At the DFT-HSE06 level, an O vacancy with added H near the interface of amorphous HfO2 on amorphous Al2O3 (0.9 Å into the amorphous Al2O3 from interface 1) (remark: one site in one model; a metastable level; the glass itself may hold the carrier; this method missed its lab check) shows a transition level above valence band of amorphous HfO2 (+1/0) of 5.01 eV.